Simulation summary

Formula; Space group; Functional; Calculated band gap [eV]
SrCdCl4; I41/a; hybrid DFT (HSE06); 5.38
Sr2LaBeO5; Pnma; r²SCAN+rVV10; 0.00
YTiSbO6; Pna21; hybrid DFT (HSE06); 4.53
LiTi2S4; C2/m; DFT (r2SCAN); 0.00